Computed values

KNaNb2O6 [Pm, #6], Cl atom occupying an O lattice site (site 1 of 6), on 1 of 24 sublattice sites
functional: DFT (LDA)
calculated widest band gap in the vicinity of the Fermi level: 1.635 eV
calculated E_gap (HOMO-LUMO): 0.000 eV

NiO2, S atom occupying an O lattice site in a sheet, on 1 of 24 sublattice sites
functional: HSEsol
calculated widest band gap in the vicinity of the Fermi level: 2.758 eV
calculated E_gap (HOMO-LUMO): 2.758 eV

MgLa2GeO6 [R-3, #148], Ca atom occupying a La lattice site, on 1 of 8 sublattice sites
functional: DFT-HSE06
calculated widest band gap in the vicinity of the Fermi level: 6.050 eV
calculated E_gap (HOMO-LUMO): 0.000 eV
total spin moment per cell: 1 μ_B
largest on-site spin moment: 0.049 μ_B

In3Al3P5As [P1], neutral P vacancy (site 4 of 5), 24-atom cell
functional: MS-B86bl
calculated widest band gap in the vicinity of the Fermi level: 0.542 eV
calculated E_gap (HOMO-LUMO): 0.000 eV

SrLa2S2F4 [I4/mmm, #139]
functional: DFT-HSE06
calculated widest band gap in the vicinity of the Fermi level: 2.715 eV
calculated E_gap (HOMO-LUMO): 2.715 eV

tetragonal SiS2, Mn atom occupying a Si lattice site, on 1 of 8 sublattice sites
functional: BLYP
calculated widest band gap in the vicinity of the Fermi level: 1.194 eV
calculated E_gap (HOMO-LUMO): 0.000 eV

YTl2GaI6 [R3, #146]
functional: DFT-HSE06
calculated widest band gap in the vicinity of the Fermi level: 3.315 eV
calculated E_gap (HOMO-LUMO): 3.315 eV

Ac2CoSnO6 [C2/m, #12], neutral Ac monovacancy, 30 atoms/cell
functional: DFT-HSE06
remark: not the ground state
calculated widest band gap in the vicinity of the Fermi level: 2.468 eV
calculated E_gap (HOMO-LUMO): 2.468 eV
total spin moment per cell: 12 μ_B
largest on-site spin moment: 3.157 μ_B

Li3SbS4 [I-42m, #121], P atom occupying a Sb lattice site, on 1 of 8 sublattice sites
functional: DFT-HSE06
calculated widest band gap in the vicinity of the Fermi level: 3.401 eV
calculated E_gap (HOMO-LUMO): 3.401 eV

AgHg2GaTe4 [I-42m, #121], Cd atom occupying a Hg lattice site, on 1 of 8 sublattice sites
functional: DFT-r2SCAN
calculated widest band gap in the vicinity of the Fermi level: 0.223 eV
calculated E_gap (HOMO-LUMO): 0.223 eV

Rb4KH5 [R-3m, #166], Ba atom occupying a Rb lattice site (site 2 of 2), on 1 of 12 sublattice sites
functional: DFT-PBEsol
calculated widest band gap in the vicinity of the Fermi level: 2.426 eV
calculated E_gap (HOMO-LUMO): 0.000 eV

LiO2 [P21/c, #14]
functional: DFT-HSE06
remark: doubtful: a missing or small moment may come from starting with too little spin, or none
calculated widest band gap in the vicinity of the Fermi level: 4.418 eV
calculated E_gap (HOMO-LUMO): 1.984 eV

MgCd3Hg3Te7 [Cm, #8], neutral antisite Te on the Hg sublattice (site 3 of 3), 42 atoms/cell
functional: DFT-r2SCAN
calculated widest band gap in the vicinity of the Fermi level: 0.643 eV
calculated E_gap (HOMO-LUMO): 0.643 eV

MgZnSi2P4 [I-4, #82], Be atom occupying a Mg lattice site, on 1 of 5 sublattice sites
functional: DFT-PBEsol
calculated widest band gap in the vicinity of the Fermi level: 1.195 eV
calculated E_gap (HOMO-LUMO): 1.195 eV

vacancy-ordered double perovskite Rb2ZrCl6 [Fm-3m]
functional: DD-r2SCANH
calculated widest band gap in the vicinity of the Fermi level: 6.808 eV
calculated E_gap (HOMO-LUMO): 6.808 eV

CoAg3C6N6 [P-31m, #162], neutral antisite N on the C sublattice, 32 atoms/cell
functional: DFT-HSE06
calculated widest band gap in the vicinity of the Fermi level: 2.809 eV
calculated E_gap (HOMO-LUMO): 2.809 eV
total spin moment per cell: 1 μ_B
largest on-site spin moment: 0.798 μ_B